DFT-r2SCAN predicts that MgAl2 [I41/amd] has a density of states at the Fermi level of 0.39 per eV per atom.

DFT-r2SCAN gives Ta2WZn [P4/mmm, No. 123] a density of states at the Fermi level of 0.29 per eV per atom.

DFT-r2SCAN gives D023 Cu3Zn [I4/mmm, No. 139] a density of states at the Fermi level of 0.24 per eV per atom.

DFT-r2SCAN predicts that Au8Al [I4/mmm, No. 139] has a density of states at the Fermi level of 0.29 per eV per atom.

DFT-r2SCAN predicts that W2RhIr9 [P4/mmm] has a density of states at the Fermi level of 0.72 per eV per atom.

DFT-r2SCAN gives Yb2IrGe2 [C2/m, No. 12] a density of states at the Fermi level of 1.63 per eV per atom.

DFT-r2SCAN predicts that BaCoIn4 [Pmma] has a density of states at the Fermi level of 0.39 per eV per atom.

DFT-r2SCAN predicts that La2Pt3CuP4 [P-4m2, No. 115] has a density of states at the Fermi level of 0.24 per eV per atom.

DFT-r2SCAN predicts that Ca2La3NpN6 [P-1, No. 2] has a density of states at the Fermi level of 0.008 per eV per atom.

DFT-r2SCAN predicts that Hf5In3P [P6_3/mcm, No. 193] has a density of states at the Fermi level of 0.51 per eV per atom.

DFT-r2SCAN predicts that Ni4Ga3Al [R3] has a density of states at the Fermi level of 0.32 per eV per atom.

r2SCAN+rVV10 predicts that Ag3Te2Se4 [C2/m, No. 12] has a density of states at the Fermi level of 0.32 per eV per atom.